Calculated properties

formula, space group, system, functional, vacuum work function [eV]
Ti3Ni4Ga2, #164, "(0001) facet, no spin", r2SCAN, 2.90